Calculated properties

[PBEsol on r2SCAN geometries] an extra Ni atom in amorphous HfAl2O5, charge 0, mean over cells (remark: not checked against measurements; a learned potential made the glass): overall barrier to travel 10 Å from the most stable position = 1.82 eV